- CF₄ adsorbed on F-terminated Si(100)-(2×1) with one F per dimer atom, coverage 0.85 per nm², intact: r²SCAN+rVV10 (remark: not checked against measurements) binding energy to the surface (negative if bound) -0.27 eV
- SiH2(NHtBu)2 adsorbed on bare α-Al2O3(0001), coverage 0.73 per nm², intact: HSE06-D3//r²SCAN+rVV10 (remark: not checked against measurements; partly dissociated, with a bond stretched by over 18%; a bond of the surface opens) binding energy to the surface (negative if bound) -3.51 eV
- H2 adsorbed on Ru(0001) precovered with 1.3 (Cp) per nm², 1.59 nm² cell: optB88-vdW//rev-vdW-DF2 (remark: the same calculation in rev-vdW-DF2 missed its lab check on clean surfaces) ΔE_ads (negative for stable adsorption) -0.40 eV
- GaMe adsorbed on α-cristobalite SiO2(101) with 4.9 single silanols per nm², coverage 0.61 per nm², intact: ωB97M-V//r²SCAN+rVV10 (remark: the same calculation in r2SCAN+rVV10 missed its lab check; at best metastable, as a reacted form is lower in r2SCAN+rVV10) binding energy to the surface (negative if bound) -0.64 eV